Computed values

Calculations on the point defect N_{S} in Cu₂SSe₃SnZn [P1] (in the growth regime where the defect forms most readily) with r2SCAN with HSE06 band edges yield a defect formation energy E^f for a mid-gap Fermi level of 2.56 eV.
Calculations on vanadium incorporated on the Cd sublattice in BeCd₃Se₄ [P-43m] with r2SCAN+rVV10 with HSE06 band edges yield a N_unpaired (q = +2) of 1, a N_unpaired (q = +1) of 2 and a N_unpaired (q = 0) of 3.